First-principles data

cubic indium niobate [#216]; DFT-PBEsol; computed E_g (direct) 4.462 eV
tetragonal Cr1 Hf4 [#87]; hybrid DFT (HSE06); V/N 21 Å3/atom
hexagonal Rb1 S2 Y1 [#194]; DFT-PBEsol; computed E_g (direct) 2.840 eV
rhombohedral Ge2 N4 Sn1 [#160]; DFT-PBEsol (remark: doubtful); harmonic mean of the directional hole effective masses 1.146 m_e
cubic Li1 Nb1 Rh1 Tl1 [#216]; hybrid DFT (HSE06); computed energy gap 1.3 eV
Rb2LiAsF6 [Fm-3m]; r2SCAN+D3(BJ)-ATM; V/N 14 Å3/atom
tetragonal Cu1 Sn1 Ti2 [#123]; DFT (r2SCAN); lowest q = 0 optical phonon frequency ν_opt (minus sign if imaginary) 127.4 cm⁻¹; 300 K lattice-scattering resistivity in the basal plane 19.89 μΩ-cm; phonon resistivity ρ_ph parallel to c at T = 300 K 40.53 μΩ-cm; electron-phonon coupling constant λ 0.369; electronic MFP λ_e (T = 300 K) 4.423 nm
monoclinic Cd1 Se4 Te1 Zn4 [#8]; hybrid DFT (HSE06); average electron effective mass 0.12 m_e
monoclinic rubidium carbodiimide [#12]; optB86b-vdW; average electron effective mass 0.61 m_e
Bi2GeO5 [Cmc21], +3% biaxial strain in the (001) plane, other dimensions held; HISS; computed E_g (direct) 4.446 eV; vs experimental value: Bi2GeO5 (orthorhombic, Cmc21): optical gap 3.35 eV (powder, nanostructure, from absorption edge near 370 nm, nanosheet microflowers, UV-vis diffuse reflectance)
trigonal Be3 Mg1 S3 Se1 [#156]; BLYP+U; computed E_g (direct) 3.519 eV
Ra2Be4AsP3 [Amm2]; PET-MAD-S 1.6 (machine-learned potential); V/N 20 Å3/atom
hexagonal molybdenum dinitride [#194], at 7.5 GPa; DFT (r2SCAN); change in cell volume -2.108 %
Ca4Pd4ZnAg [C2/m]; PET-OMAD-S (machine-learned potential); Voigt–Reuss–Hill shear modulus 27.92 GPa; E_VRH 73.80 GPa; max. Γ phonon freq. (computed cell) 224.6 cm⁻¹; mixing enthalpy with respect to Immm Ca₂Pd₂Zn and Immm Ca₂Pd₂Ag -5.520 meV/atom; isotropic Poisson ratio (VRH) 0.322; polycrystalline P-wave velocity 4.196 km s⁻¹
tetragonal Cd1 Sn1 Te4 Zn2 [#82], -1.5% uniaxial strain along [001]; DFT (r2SCAN); lowest q = 0 optical phonon frequency ν_opt (minus sign if imaginary) 29.74 cm⁻¹
infinite-layer SrCuO₂ [#123], +3.6% uniaxial strain along [110]; HISS; computed energy gap 0.0 eV; vs experimental value: unstrained SrCuO2 (phase not stated): optical gap 1.8 eV (charge-transfer gap)